Simulation summary

Hg3 Se2 Te1 (No. 44) was studied in DFT (PBE) (remark: doubtful), where its cell length b equals 13.58 Å.

SnO (Pmn21) was studied in PBE+D3(BJ) (remark: doubtful), where its cell length b equals 5.722 Å, its lattice parameter c equals 3.867 Å and its distance from O to its farthest first-shell neighbor equals 2.169 Å.

Within rev-vdW-DF2, GaN (gallium mononitride) (No. 42) (remark: doubtful) is found to have a cell length b of 6.144 Å.

Within DFT (PBE), NbCSi (Fdd2) (at 1.5 GPa) (remark: doubtful) is found to have a cell length b of 7.383 Å and a mean bond length between the Nb site and its 3 nearest neighbours of 2.282 Å.